Task: estimate the r2SCAN-L result for ReTe<sub>2</sub>Cl<sub>12</sub> (P-1) (uniaxial strain ε = -2.4% along [001]).
Answer: net moment 0.20 μB per atom

Q: What does PBEsol give for NdCuIn3 (I4mm)?
A: The volume is 23.0 Å³ per atom.

Q: What does r2SCAN give for NaPrRuH6 (P4/nmm) (remark: doubtful: it includes the strain energy of another functional's geometry)?
A: The energy of formation is -0.55 eV per atom.

Q: What does rev-vdW-DF2 give for C<sub>5</sub>N<sub>4</sub> (R3c) ((11-20)-plane biaxial strain: +3%)?
A: The onset of strong absorption (10 per μm) is 5.981 eV, the reflectance at 589 nm is 7.898 %, the refractive index at 589 nm is 1.782, the extinction coefficient at 589 nm is 0.000, the refractive index at 193 nm is 3.180 and the extinction coefficient at 193 nm is 0.702.

Task: estimate the r2SCAN+rVV10 result for ScIrCoGe (F-43m).
Answer: density of states within about 0.2 eV of the Fermi level 0.291 states/eV per atom, mean Fermi velocity 5.255 10⁵ m/s, spin polarisation near the Fermi level 80.87 % and largest spin moment on one atom 1.296 μB

Q: What does r2SCAN give for TaPd (P4/nmm) ((001)-plane biaxial strain: +1.5%)?
A: The lattice constant a is 3.341 Å, the lattice constant c is 5.974 Å, the density is 14.31 g/cm³, the mean distance to the nearest neighbour is 2.718 Å, the shortest distance from Pd to its first shell of neighbours is 2.718 Å and the longest distance from Pd to its first shell of neighbours is 3.341 Å.

Q: What does r2SCAN give for Cs<sub>2</sub>InH<sub>5</sub> (P4/mmm)?
A: The elastic constant C13 is 10.13 GPa, the elastic constant C33 is 46.37 GPa, the elastic constant C44 is 15.28 GPa, the Poisson's ratio (Hill average) is 0.211, the longitudinal speed of sound in a polycrystal is 2.988 km/s and the transverse speed of sound in a polycrystal is 1.808 km/s.

Q: What does r2SCAN give for NbNi<sub>7</sub> (Fm-3m) (remark: doubtful)?
A: The bulk modulus is 218 GPa.

Q: What does LDA give for Zr3TiSe2Te6 (P2/m)?
A: The density of states within about 0.4 eV of the Fermi level is 0.374 states/eV per atom.

Q: What does optB88-vdW give for Co<sub>3</sub>Ni<sub>5</sub> (Pmm2)?
A: The net moment is 0.98 μB per atom.

Q: What does r2SCAN give for CaZn<sub>3</sub>In (I4mm)?
A: The volume is 20.7 Å³ per atom.

Q: What does PBEsol+SOC give for U<sub>4</sub>ReOsAl<sub>6</sub> (P-3m1) (uniaxial strain ε = +3% along [0001])?
A: The net moment is 0.55 μB per atom.

Q: What does PET-OMat-S (machine-learned potential) give for RbAg2TlSe2 (P-3m1)?
A: The elastic constant C44 is 11.27 GPa, the Poisson's ratio (Hill average) is 0.296, the longitudinal speed of sound in a polycrystal is 2.703 km/s, the transverse speed of sound in a polycrystal is 1.456 km/s and the elastic Debye temperature is 157.4 K.

Q: What does vdW-DF3-opt2 give for Zr4GeC2Se (P-6m2)?
A: The volume is 16.3 Å³ per atom.

Q: What does HSE06 give for NbRuCu<sub>4</sub> (F-43m)?
A: The bulk modulus is 197 GPa.

Task: estimate the BEEF-vdW result for Ta2Sn3Te10 (P-3m1) (+3% biaxial strain in the (0001) plane).
Answer: computed band gap 0.00 eV